Computed values

Formula	Symmetry	Method	Volume [Å^3/atom]
hexagonal Al2Cu3Ca	P6/mmm	DFT (r2SCAN)	16.1
Pt2Ga2Si	P-3m1	DFT (r2SCAN)	16.0
orthorhombic AlAsS	Pbam	r2SCAN+rVV10	22.7
NdBi15SbOSe10	Pm	r2SCAN+rVV10	30.6